Calculated properties

crystal, space group, case, method, remark, result
non-crystalline HfO2 carrying 6.7 OH per nm² of surface, -, "F atom (bonded to S, and to Hf of the surface) of intact adsorbed SF4, surface coverage 0.84 nm⁻²", PBEsol ΔSCF on r²SCAN+rVV10 geometries, "not checked against measurements; one small patch, and a learned potential made the glass", "F 1s XPS peak shift on the binding-energy scale (zero at F bonded to S in gas-phase SF4, with its heavy neighbor 1.66 Å away) -2.81 eV"
β-Si3N4(0001) with 6.0 NH2 and 6.0 NH per nm², -, "F atom (no bond to the surface; accepting 3 H bonds from N) of reacted ClF3 (split into ClF2 (with no bond to the surface) and F (on N)), coverage 0.67 per nm²", r²SCAN ΔSCF on r²SCAN+rVV10 geometries, not checked against measurements; other products may be lower, "EB(F 1s) minus mean EB of the 3 F bonded to Cl in gaseous ClF3 -5.64 eV; initial-state part of the F 1s BE shift, referenced to F bonded to Cl in gaseous ClF3, mean over 3 such atoms -4.09 eV; ΔBE_final(F 1s) vs. F bonded to Cl in gas-phase ClF3, averaged over 3 atoms of this kind -1.55 eV"
bare β-Ga2O3(010), -, "F atom (in C5HF6O2; bonded to C; F-C 1.33 Å; one of 3 alike) of reacted hexafluoroacetylacetone (enol) (split into C5HF6O2 (on Ga and O) and H (on O)), coverage 0.73 per nm²", PBEsol ΔSCF on r²SCAN+rVV10 geometries, "not checked against measurements; the surface is metastable, as it has a lower form; other products may be lower", "F 1s binding energy shift with respect to F bonded to C in Hhfac vapor, average of 3 like atoms -0.37 eV"
non-crystalline SiO2 carrying 4.1 OH per nm² of surface, -, "F atom (in a molecule with no bond to the surface; bonded to Cl; accepting an H bond from O; one of 2 alike) of intact adsorbed ClF3, surface coverage 0.69 nm⁻²", PBEsol ΔSCF on r²SCAN+rVV10 geometries, "not checked against measurements; one small patch, and a learned potential made the glass; the surface is metastable, as it has a lower form", "F 1s CLS relative to the F atom bonded to Cl in gas-phase ClF3, d(F–Cl) 1.71 Å -1.48 eV"
gaseous trifluoromethane (CHF3), -, "F atom (bonded to C; one of 3 alike), isolated gas-phase molecule", CCSD(T) with a fixed core hole on r²SCAN+rVV10 geometries, -, F 1s core-electron binding energy shift (ΔCEBE) relative to F bound to H in an isolated HF molecule 0.35 eV
4H-silicon carbide, -, "pair made of Al on the Si site and F on the C site (Al_{Si}–F_{C}), 4H polytype, charge +2, on the C site with 4 Si at 1.89 Å and the Si site with 4 C at 1.89 to 1.90 Å, atom: F with 2 Si at 1.89 to 2.35 Å and 1 Al at 2.02 Å, part of the defect", PBEsol ΔSCF on r²SCAN geometries, "such values missed their lab check, which had only other elements", F 1s core-level shift with respect to F_C in the +1 charge state 0.62 eV
non-crystalline InGaZnO4 carrying 6.9 OH per nm² of surface, -, "F atom (in a molecule with no bond to the surface; bonded to H; accepting 2 H bonds from O, donating an H bond to O) of intact adsorbed HF, surface coverage 0.86 nm⁻²", r²SCAN ΔSCF on r²SCAN+rVV10 geometries, "not checked against measurements; one small patch, and a learned potential made the glass; the surface is metastable, as it has a lower form; at best metastable, as a reacted form is lower; a bond of the surface opens", F 1s core-electron binding energy shift (ΔCEBE) relative to F bound to H in an isolated HF molecule -4.86 eV; ΔBE_initial(F 1s) vs. F bonded to H in HF(g) -2.01 eV; final-state contribution to the F 1s core-level shift relative to F bonded to H in gas-phase HF -2.85 eV
"(100) surface of Si0.5Ge0.5 with each dimer capped by OH at silicon and H at germanium, the groups alternating sides along the row", -, "F atom (bonded to Ge of the surface; accepting an H bond from O) of reacted XeF2 (split into Xe (with no bond to the surface), F (on Ge) and F (on Si)), surface coverage 0.82 nm⁻²", PBEsol ΔSCF on r²SCAN+rVV10 geometries, not checked against measurements; one random arrangement of the alloy; other products may be lower, F 1s core-electron binding energy shift (ΔCEBE) relative to F bound to Xe in an isolated XeF2 molecule -2.53 eV
"O/TiN(111) (1 ML in bulk-continuation N sites, 1/3 of the O present as OH)", -, "F atom (bonded to C; one of 2 alike) of intact adsorbed CF2, surface coverage 1.08 nm⁻²", r²SCAN ΔSCF on r²SCAN+rVV10 geometries, "not checked against measurements; an idealized termination; at best metastable, as a reacted form is lower", "ΔBE(F 1s) vs. F bonded to C in CF2(g) (adsorbate-free surface work function Φ added) -5.17 eV; F 1s BE shift, initial-state part (adsorbate-free surface WF added, reference: F bonded to C in gas-phase CF2) -2.23 eV; F 1s BE shift due to final-state effects, referenced to F bound to C in CF2 vapor (WF of the adsorbate-free surface added to the BE) -2.94 eV"
"ZrO2(-111) (monoclinic, hydroxylated, bridging OH at 4.5 nm⁻²)", -, "F atom (bonded to C; one of 7 alike) of intact adsorbed octafluorocyclobutane, surface coverage 0.75 nm⁻²", r²SCAN ΔSCF on r²SCAN+rVV10 geometries, not checked against measurements, F 1s core-electron binding energy shift (ΔCEBE) relative to F bound to C in an isolated C4F8 molecule -0.54 eV; ΔBE_initial(F 1s) vs. F bonded to C in C4F8(g) 0.29 eV; final-state contribution to the F 1s core-level shift relative to F bonded to C in gas-phase C4F8 -0.83 eV
Ru(0001) with a quarter monolayer of atomic oxygen adsorbed at hcp hollows in a (2×2) arrangement, -, "F atom (in F3S; bonded to S; one of 3 alike) of reacted SF4 (split into F3S (on Ru) and F (on Ru)), surface coverage 0.99 nm⁻²", PBEsol ΔSCF on r²SCAN+rVV10 geometries, not checked against measurements; other products may be lower, "ΔEB(F 1s) + Φ(adsorbate-free surface), relative to the average over 4 F bonded to S in gaseous SF4 -2.55 eV"
wurtzite gallium nitride, P63mc, "pair made of Mg on the Ga site and a F interstitial defect (Mg_{Ga}–F_{i}), charge 0, atom: F with 1 N at 1.51 Å and 1 Mg at 1.86 Å, part of the defect", r²SCAN ΔSCF, "such values missed their lab check, which had only other elements", F 1s core-level shift with respect to F_N in the +2 charge state -0.68 eV; initial-state contribution to the F 1s core-level shift relative to substitutional F on the N site in charge state +2 -0.60 eV; F 1s XPS shift due to final-state effects (referenced to fluorine substituting for nitrogen in the +2 charge state) -0.08 eV
"NH2/H-terminated Si(100)-(2×1) (one of each per dimer, all NH2 on the same side of the dimer row)", -, "F atom (bonded to Si of the surface; one of 2 alike) of reacted SF6 (split into F4S (with no bond to the surface) and 2 × F (on Si)), surface coverage 0.85 nm⁻²", HSE06 ΔSCF on r²SCAN+rVV10 geometries, not checked against measurements; other products may be lower, F 1s core-electron binding energy shift (ΔCEBE) relative to F bound to S in an isolated SF6 molecule -5.06 eV
pristine anatase TiO2(101), -, "F atom (bonded to C; one of 3 alike) of intact adsorbed CF3COOH, surface coverage 0.86 nm⁻²", PBEsol ΔSCF on r²SCAN+rVV10 geometries, not checked against measurements, F 1s core-electron binding energy shift (ΔCEBE) relative to F bound to C in an isolated CF3COOH molecule -0.95 eV
"hydroxylated hexagonal La2O3(0001), with 10.0 OH per nm²", -, "F atom (bonded to La of the surface; accepting 3 H bonds from O) of reacted F2 (split into 2 × F (on La)), coverage 0.83 per nm²", r²SCAN ΔSCF on r²SCAN+rVV10 geometries, "not checked against measurements; one of several forms of this termination; the surface is metastable, as it has a lower form; other products may be lower; a little less sure, as it converged slowly", "BE(F 1s) − BE(F 1s, F bonded to F in F2 gas) -10.16 eV; screening contribution to the F 1s binding energy shift vs. F bonded to F in gaseous F2 -2.98 eV"
fluorite calcium fluoride, -, "pair made of La on the Ca site and Na on the Ca site (La_{Ca}–Na_{Ca}), charge 0, atom: F with 3 Ca at 2.40 Å and 1 La at 2.41 Å, 2.4 Å from the defect", PBEsol ΔSCF on r²SCAN geometries, "such values missed their lab check, which had only other elements", "EB(F 1s) − EB(F 1s, perfect crystal) 0.47 eV"